First-principles data

1. atomic C on C-precovered Rh(111) (4.0 C/nm²), supercell area of 1.01 nm²: rev-vdW-DF2 q_Bader(ads) -0.36 e, adsorbate-induced work function change 0.09 eV, highest harmonic vibrational frequency of the adsorbate 557 cm^-1
2. HfCp2Cl2 adsorbed on amorphous HfO2 with 6.7 OH per nm², coverage 0.84 per nm², intact: r²SCAN+rVV10 (remark: one small patch, and a learned potential made the glass) total Bader charge summed over the adsorbate atoms, net of nuclear charge 0.00 e, adsorption-induced vacuum level shift -0.44 eV
3. CO2 on Si-terminated tetragonal MoSi2(112) in the presence of preadsorbed oxygen (12.1 × 10¹⁴ atoms/cm²), supercell area of 1.24 nm²: rev-vdW-DF2 (remark: the surface itself rearranges; the layer has a lower arrangement that the search missed; may include a further rebuilding of the surface) q_Bader(ads) 0.01 e, adsorbate-induced work function change -0.31 eV, highest harmonic vibrational frequency of the adsorbate 2337 cm^-1
4. BOC(CF3)(CHC(CF3)(O)) adsorbed on the Ir(111) surface: rev-vdW-DF2 q_Bader(ads) -0.52 e, ΔΦ_ads at an area of 1.61 nm² per adsorbate 0.31 eV, highest harmonic vibrational frequency of the adsorbate 2951 cm^-1
5. Hf(NEtMe)4 adsorbed on Ge(100)-(2×1), with one H on each dimer atom, not dissociated, surface concentration 0.39E14 cm-2: r²SCAN+rVV10 total Bader charge summed over the adsorbate atoms, net of nuclear charge -0.02 e, adsorption-induced vacuum level shift -0.14 eV
6. benzene adsorbed on bare Mo(110), coverage 0.89 per nm², intact: r²SCAN+rVV10 total Bader charge summed over the adsorbate atoms, net of nuclear charge -0.97 e, work function shift upon adsorption -0.73 eV
7. BCl3 on trimethylsilylated α-cristobalite SiO2(101) (2.4 OSiMe3 and 2.4 OH per nm²), not dissociated, surface concentration 0.61E14 cm-2: r²SCAN+rVV10 (remark: distant slab atoms move, so it may depend on the cell's size; one of several forms of this termination; at best metastable, as a reacted form is lower in r2SCAN+rVV10) total Bader charge summed over the adsorbate atoms, net of nuclear charge -0.02 e, adsorption-induced vacuum level shift 0.53 eV
8. SiH3(NMe2) adsorbed on β-Si3N4(0001) with 6.0 OH and 6.0 NH per nm², not dissociated, surface concentration 0.67E14 cm-2: r²SCAN+rVV10 (remark: the surface is metastable, as it has a lower form) total Bader charge summed over the adsorbate atoms, net of nuclear charge 0.10 e, adsorption-induced vacuum level shift -0.76 eV
9. CHCHC(C(C)(CH))CHCHC adsorbed on Ru(10-11): rev-vdW-DF2 q_Bader(ads) -1.95 e, ΔΦ_ads at an area of 0.93 nm² per adsorbate -0.88 eV, highest harmonic vibrational frequency of the adsorbate 3069 cm^-1
10. ring-closed CCCHCHCH adsorbed on the silicon-terminated (111) face of CoSi2: rev-vdW-DF2 q_Bader(ads) -1.75 e, ΔΦ_ads at an area of 1.12 nm² per adsorbate -0.40 eV, highest harmonic vibrational frequency of the adsorbate 3129 cm^-1
11. NHN adsorbed on N-terminated ε-TaN(10-11): rev-vdW-DF2 q_Bader(ads) -1.44 e, ΔΦ_ads at an area of 1.12 nm² per adsorbate -0.12 eV, highest harmonic vibrational frequency of the adsorbate 3337 cm^-1
12. OC(O)CC(O)CF2O adsorbed on Cu(111): rev-vdW-DF2 q_Bader(ads) -2.08 e, ΔΦ_ads at an area of 1.41 nm² per adsorbate 1.03 eV, highest harmonic vibrational frequency of the adsorbate 1680 cm^-1
13. Co(CH2CHCH2)(CO) adsorbed on the Al/Co-terminated CoAl(110) surface: rev-vdW-DF2 q_Bader(ads) -1.71 e, ΔΦ_ads at an area of 0.91 nm² per adsorbate -0.35 eV, highest harmonic vibrational frequency of the adsorbate 3058 cm^-1
14. TiCl4/m-ZrO2(001) (clean surface), not dissociated, surface concentration 0.93E14 cm-2: r²SCAN+rVV10 (remark: the surface is metastable, as it has a lower form; at best metastable, as a reacted form is lower in r2SCAN+rVV10) total Bader charge summed over the adsorbate atoms, net of nuclear charge -0.35 e, adsorption-induced vacuum level shift 0.30 eV
15. H adsorbed on the Al/Sc-terminated (111) surface of Al3Sc with 13.8 preadsorbed N atoms per nm², supercell area of 1.16 nm²: rev-vdW-DF2 (remark: the surface itself rearranges; the layer rearranges into a lower form than its reference; the layer is metastable) q_Bader(ads) -0.81 e, adsorbate-induced work function change -0.14 eV, highest harmonic vibrational frequency of the adsorbate 1304 cm^-1
16. SiMe3(NMe2) adsorbed on chlorinated rutile TiO2(110), with 2.6 terminal Cl and 2.6 bridging Cl per nm², not dissociated, surface concentration 0.87E14 cm-2: r²SCAN+rVV10 (remark: the gap nearly closes, so it's sensitive to the cell and method) total Bader charge summed over the adsorbate atoms, net of nuclear charge 0.21 e, adsorption-induced vacuum level shift -0.82 eV